DFT results

rhombohedral W2Si3C5 (R3m), indium incorporated on the silicon sublattice (site 2 of 3), 1 in 12 / optB86b-vdW / average DOS within approximately ±0.4 eV of the Fermi level: 0.302 states/eV per atom
monoclinic Hf2Ti3MoN6 (Cm) / PBEsol+SOC / average DOS within approximately ±0.4 eV of the Fermi level: 0.409 states/eV per atom
rhombohedral FePdSi4 (R-3m), silver incorporated on the palladium sublattice, 1 in 4 / DFT (r2SCAN) / average DOS within approximately ±0.4 eV of the Fermi level: 0.310 states/eV per atom
tetragonal SnSiTe (P4/nmm), phosphorus incorporated on the tellurium sublattice, 1 in 8 / DFT (LDA) / average DOS within approximately ±0.4 eV of the Fermi level: 0.409 states/eV per atom
monoclinic ordered CoGe0.25Si0.75 (Pm) / DFT (PBEsol) / average DOS within approximately ±0.4 eV of the Fermi level: 0.567 states/eV per atom / spin polarization around the Fermi energy: -8.13 % / maximum local spin moment: 0.211 μ_B
TiPtSe3Te, I substituting for Te in a sheet, 1 in 6 / DFT (PBE) / average DOS within approximately ±0.4 eV of the Fermi level: 0.215 states/eV per atom
orthorhombic PtPdSi2 (Pmc21), neutral missing platinum atom, under -2% of biaxial strain in the (001) plane (on the ordered crystal's own axes), 32-atom cell / DFT (LDA) / average DOS within approximately ±0.4 eV of the Fermi level: 0.247 states/eV per atom
rhombohedral ordered GaAs0.4Sb0.6 (R3m) / DFT (r2SCAN) / average DOS within approximately ±0.4 eV of the Fermi level: 0.038 states/eV per atom